Simulation summary

* the reaction Hf(HN(CH3)2)(N(CH3)2)(NH2)* → Hf(N(CH3)2)(NH2)* + HN(CH3)2* on Hf/N-terminated HfN(100): rev-vdW-DF2 (remark: the barrier may be too low, as DFT didn't follow the whole path) Hf-N bond length in the transition state (breaking bond) 3.36 angstrom, magnitude of the imaginary frequency at the transition state in the rigid-slab approximation 45 cm⁻¹, transition-state net Bader charge of the adsorbate -0.30 e, zero-point energy contribution to the forward activation barrier -0.06 eV